Calculated properties

With DFT (PBEsol), we obtain for a neutral vacant Au site (site 2 of 3) in monoclinic Au8In in C2/m (27-atom cell, In-rich) a formation energy of 0.42 eV.

Calculations on a neutral vacant F site in trigonal Na2TiF6 in P-31m (27-atom cell, from the pure elements) with DFT-LDA (remark: doubtful: it includes the strain energy of another functional's geometry) yield a formation energy of 5.65 eV.

With r2SCAN meta-GGA, we obtain for a neutral vacant Au site in tetragonal LaAu2Zn2 in I4/mmm (25-atom cell, from the pure elements) a formation energy of 1.63 eV.

With DFT (PBEsol), we obtain for a neutral Ca-on-Bi antisite in CaIn2Bi in P4/mmm (32-atom cell, from the pure elements) a formation energy of 0.20 eV.

With DFT (PBEsol), we obtain for a neutral vacant Si site (5-fold site) in tetragonal Ba2Al4Si3Ge in P-4m2 (30-atom cell, from the pure elements) a formation energy of 1.83 eV.

Calculations on a neutral vacant Te site in cubic La4PoTe3 in Pm-3m (32-atom cell, from the pure elements) with PET-MAD-S 1.6 (machine-learned potential) yield a formation energy of 4.16 eV.

Calculations on a neutral Mn vacancy in MnRh5Cu2 in I4/mmm (32-atom cell, from the pure elements) with HSE06 hybrid DFT (remark: doubtful: it includes the strain energy of another functional's geometry) yield a formation energy of 3.13 eV.

Calculations on a neutral vacant La site (site 1 of 7) in monoclinic La7RuPt4 in Cm (36-atom cell, from the pure elements) with PET-MAD-S 1.6 (machine-learned potential) yield a formation energy of 2.21 eV.

With r2SCAN meta-GGA, we obtain for a neutral vacant S site (site 3 of 6) in monoclinic NbW3S6Te2 in Cm (24-atom cell, from the pure elements) (remark: doubtful: it includes the strain energy of another functional's geometry) a formation energy of 2.83 eV.

With HSE06 hybrid DFT, we obtain for a neutral P antisite on the vanadium site (site 2 of 2) in triclinic VPO4F in P-1 (28-atom cell, from the pure elements) (remark: doubtful: it includes the strain energy of another functional's geometry) a formation energy of 3.38 eV.

With DFT-LDA, we obtain for a neutral Cu interstitial in PbCdSn2Se4 in P-1 (32-atom cell, from the pure elements) (remark: doubtful: it includes the strain energy of another functional's geometry) a formation energy of 1.34 eV.

Calculations on a neutral Ge vacancy (site 2 of 7) in Sn5Si2Ge7 in R3m (42-atom cell, from the pure elements) with GAM (remark: doubtful: it includes the strain energy of another functional's geometry) yield a formation energy of -0.50 eV.

Calculations on a neutral Ga antisite on the Sc site in monoclinic ScInGa2N4 in C2/m (32-atom cell, from the pure elements) with DFT-LDA (remark: doubtful: it includes the strain energy of another functional's geometry) yield a formation energy of 4.09 eV.

Calculations on a neutral Pt antisite on the Mg site in tetragonal MgTiPt6 in P4/mmm (32-atom cell, from the pure elements) with DFT (PBEsol) yield a formation energy of 2.78 eV.

Calculations on a neutral vacant Sc site (next to 3 Ga and 4 Pd) in orthorhombic Sc4PdGa3 in Pmm2 (32-atom cell, from the pure elements) with HSE06 hybrid DFT (remark: doubtful: it includes the strain energy of another functional's geometry) yield a formation energy of 3.30 eV.

With r2SCAN meta-GGA, we obtain for a neutral vacant As site (site 4 of 4) in monoclinic Ga3PAs2 in Pm (24-atom cell, from the pure elements) a formation energy of 3.46 eV.

With BEEF-vdW, we obtain for a neutral vacant Si site (next to 3 C) in orthorhombic Si4C3Ge in Pmc2_1 (32-atom cell, from the pure elements) a formation energy of 3.26 eV.

Calculations on a neutral Mg antisite on the Pd site (site 1 of 5) in tetragonal MgSc3Pd12 in P4/mmm (32-atom cell, from the pure elements) with r2SCAN meta-GGA yield a formation energy of 0.08 eV.

Calculations on a neutral Sc antisite on the Y site (site 1 of 2) in tetragonal Y2ScAlN4 in I-4 (40-atom cell, from the pure elements) with DFT-LDA (remark: doubtful: it includes the strain energy of another functional's geometry) yield a formation energy of -0.13 eV.

With DFT (PBEsol), we obtain for a neutral vacant O site (site 3 of 4) in monoclinic LiFeW2O8 in C2/c (48-atom cell, from the pure elements) (remark: not the ground state) a formation energy of 3.26 eV.

With SevenNet-l3i5 (machine-learned potential), we obtain for a neutral vacant Se site (site 2 of 3) in a sheet of Hf2Pt2S3Se5 (36-atom cell, from the pure elements) a formation energy of 0.92 eV.

Calculations on a neutral Pt antisite on the Au site in tetragonal Pt4PdAu in P4/mmm (24-atom cell, from the pure elements) with DFT (PBEsol) yield a formation energy of -0.04 eV.

With r2SCAN+SOC, we obtain for a neutral Te antisite on the Hg site (site 2 of 4) in monoclinic Cd3Hg4ZnTe8 in Pm (32-atom cell, from the pure elements) (remark: doubtful: it includes the strain energy of another functional's geometry) a formation energy of 1.69 eV.

With r2SCAN meta-GGA, we obtain for a neutral vacant Te site (next to 2 Hg and 2 Zn) in monoclinic Hg3Zn3Se4Te2 in Cm (36-atom cell, from the pure elements) a formation energy of 1.40 eV.

Calculations on a neutral Al interstitial in tetragonal Sc9HfAl2 in P4/mmm (24-atom cell, from the pure elements) with DFT (PBEsol) yield a formation energy of 1.99 eV.

Calculations on a neutral vacant Sc site (next to 1 Sc, 3 Y and 12 Zn) in trigonal YSc3Zn8 in P3m1 (36-atom cell, from the pure elements) with PET-OMat-S (machine-learned potential) yield a formation energy of 1.10 eV.

With DFT (PBEsol), we obtain for a neutral vacant Hf site in tetragonal Hf2TaNbC4 in I4/mmm (32-atom cell, from the pure elements) a formation energy of 7.18 eV.

Calculations on a neutral Al antisite on the Cu site in cubic CoCuAl2 in Fm-3m (32-atom cell, from the pure elements) with PET-OMat-S (machine-learned potential) yield a formation energy of 0.78 eV.

With DFT (PBEsol), we obtain for a neutral Se vacancy (next to 1 Ca and 5 La) in CaLa3Se4 in Cmmm (32-atom cell, from the pure elements) a formation energy of 4.59 eV.

Calculations on a neutral La antisite on the Zr site in tetragonal La2Zr2O5Te2 in I4/mmm (33-atom cell, from the pure elements) with MS-B86bl (remark: doubtful: it includes the strain energy of another functional's geometry) yield a formation energy of 0.45 eV.

Calculations on a neutral Rb vacancy in RbGaP in C2/m (36-atom cell, from the pure elements) with PET-OMat-S (machine-learned potential) yield a formation energy of 0.62 eV.

Calculations on a neutral vacant Se site in tetragonal CuAl2Se4 in P-42m (28-atom cell, from the pure elements) with DFT-LDA yield a formation energy of 1.94 eV.